DFT results

crystal; symmetry; system; method; remark; log10 of the vacancies per host atom needed to trap half of the Cl (100 °C); log10 of the vacancies per host atom needed to trap half of the Cl (400 °C); log10 of the vacancies per host atom needed to trap half of the Cl (800 °C)
TiAlN2; I41/amd; Cl trapped at a vacancy of N; RPBE on rescaled r²SCAN geometries; "not checked against measurements; the small cell strains the interstitial, raising its energy"; -76.4; -42.2; -26.3